First-principles data

At the DFT-r2SCAN level, C15 Laves phase Ir2Ce(110) surface (outermost layer a half layer of Ir, subsurface CeIr) shows a Δz of surface Ir (positive away from the slab center) of -0.38 Å. At the r2SCAN+U level, the (100) surface of Ba2W3O10 (space group C2/m) (ending in half a plane of O over O) shows a Δz of surface O (positive away from the slab center) of 0.01 Å. According to DFT-r2SCAN, hexagonal AlPd2Y(10-11) surface (space group P6_3/mmc) (outermost layer a half layer of Al, subsurface Y) has a Δz of surface Al (positive away from the slab center) of -0.28 Å. According to DFT-r2SCAN, the (01-12) surface of Sr3(BO3)2 (space group R-3c) (ending in O over Sr) has a Δz of surface O (positive away from the slab center) of -0.10 Å. According to r2SCAN+U, a (001) slab of tetragonal manganese(II,III) oxide (Mn3O4) (space group I4_1/amd) (outermost layer a half layer of Mn, subsurface Mn2O4) has a Δz of surface Mn (positive away from the slab center) of -0.90 Å. At the DFT-r2SCAN level, hexagonal NiWP(10-10) surface (space group P-62m) (outermost layer W, subsurface P) shows a Δz of surface W (positive away from the slab center) of -0.23 Å. At the DFT-r2SCAN level, the (110) surface of Ta5Ge3 (space group I4/mcm) (ending in half a plane of Ge over 2 Ta) shows a Δz of surface Ge (positive away from the slab center) of -0.06 Å. According to DFT-r2SCAN, monoclinic IrBiO4(001) surface (space group P2_1/c) (outermost layer O, subsurface Bi) has a Δz of surface O (positive away from the slab center) of -0.11 Å.